Computed values

formula	space group	functional	elastic constant C44 [GPa]	isotropic Poisson ratio (VRH)	longitudinal acoustic velocity (polycrystalline average) [km s⁻¹]	S-wave velocity of the polycrystalline material [km s⁻¹]	Debye temperature from elastic constants [K]
SnAg4	R-3m, no. 166	PET-OMat-S (machine-learned potential)	13.58	0.416	3.123	1.186	148.6